{"compound": "near-interface V_Ga-H defect in an Al₂O₃/GaN(0001) stack", "system": "3.4 Å deep in GaN, interface 1, Ga-face (0001) GaN/Al₂O₃", "method": "HISS", "remark": "one site in one model; the defect moves or rebonds away from this site; includes a wider rearrangement of the stack; an unsure charge correction; the same calculation in HSE06 missed its lab check", "E(+5/+4) − EV, with EV of GaN [eV]": 0.05}